DFT results

amorphous SiO2 with 4.1 OH per nm², reaction O-[C3H9Si]* + Mn(iPr-amd)2 → O-Mn(iPr-amd)* + [C3H9Si]iPr-amd (Mn(iPr-amd)2 = bis(N,N'-diisopropylacetamidinato)manganese) at a full inhibitor layer of (dimethylamino)trimethylsilane (bound by SiMe3(NMe2) + H* → SiC3H9* + C2H7N; 2.8 per nm²), less one molecule per cell,, 1.45 nm² cell, gas at 10 Pa by transition-state theory on optB88-vdW//r2SCAN+rVV10 (remark: not checked against measurements; a higher saddle may lie on the way; an unconfirmed saddle; crowded by its periodic images; one patch of a glass that a learned potential made; the slab has a lower form; with estimated vibrations) → log10 of the net rate per site in s⁻¹, ignoring competing reactions (150 °C) -26.1, log10 of the net rate per site in s⁻¹, ignoring competing reactions (250 °C) -22.3, log10 of the net rate per site in s⁻¹, ignoring competing reactions (350 °C) -19.6